DFT-PBEsol run on AlTaO4 [C2/m], -2.4% biaxial strain in the (001) plane finished: longest O bond length in the first coordination shell = 2.149 Å, relative change in the (001) interplanar spacing = 1.494 %
DFT-PBE run on Ag2ZnO2 [P2_1/c], +2% biaxial strain in the (100) plane finished: longest O bond length in the first coordination shell = 2.267 Å, relative change in the (100) interplanar spacing = -2.593 %
DFT (r2SCAN) run on SiO2 [Cmcm] finished: longest O bond length in the first coordination shell = 1.613 Å
DFT-PBEsol run on SnWO5 [Pm], -1.6% biaxial strain in the (001) plane finished: longest O bond length in the first coordination shell = 2.170 Å, relative change in the (001) interplanar spacing = 0.593 %
DFT-PBEsol run on SnSiO4 [Cmmm], -1.5% biaxial strain in the (100) plane finished: longest O bond length in the first coordination shell = 2.249 Å, relative change in the (100) interplanar spacing = 0.728 %
DFT (LDA) run on RhIr3O8 [Cmmm], +2% biaxial strain in the (001) plane finished: longest O bond length in the first coordination shell = 1.989 Å, relative change in the (001) interplanar spacing = -1.361 %
DFT-PBEsol run on MgZnO2 [Pmn2_1], +0.5% biaxial strain in the (001) plane finished: longest O bond length in the first coordination shell = 2.032 Å, relative change in the (001) interplanar spacing = -0.760 %
DFT-PBEsol run on HfTiV2O8 [Pm], +2.4% biaxial strain in the (010) plane finished: longest O bond length in the first coordination shell = 2.122 Å
DFT (r2SCAN) run on MgCd2Zn3O6 [Cm], at 10 GPa finished: longest O bond length in the first coordination shell = 2.172 Å, change in cell volume = -6.521 %
DFT-PBEsol run on Mn3OF5 [P-1], +1.5% biaxial strain in the (001) plane (remark: not the ground state) finished: longest O bond length in the first coordination shell = 1.944 Å, relative change in the (001) interplanar spacing = -1.402 %
DFT-PBEsol run on TiSO5 [Pnma], +1% uniaxial strain along [010] finished: longest O bond length in the first coordination shell = 1.790 Å, average transverse strain = -0.255 %
DFT-PBEsol run on ZrSi2O6 [C222], +1.2% biaxial strain in the (001) plane finished: longest O bond length in the first coordination shell = 1.627 Å, relative change in the (001) interplanar spacing = -1.571 %
DFT-PBEsol run on orthorhombic La2Ti2O7 [Cmc2_1] finished: longest O bond length in the first coordination shell = 1.975 Å
DFT-PBEsol run on Cu2InAlO4 [C2/m], +0.5% biaxial strain in the (010) plane finished: longest O bond length in the first coordination shell = 2.192 Å, relative change in the (010) interplanar spacing = -0.426 %
rev-vdW-DF2 run on GeO [Cmc2_1], at 4 GPa finished: longest O bond length in the first coordination shell = 2.004 Å, change in cell volume = -10.19 %
DFT-PBEsol run on TaNb3O8 [Cmmm], +2% biaxial strain in the (001) plane finished: longest O bond length in the first coordination shell = 2.088 Å, relative change in the (001) interplanar spacing = -1.805 %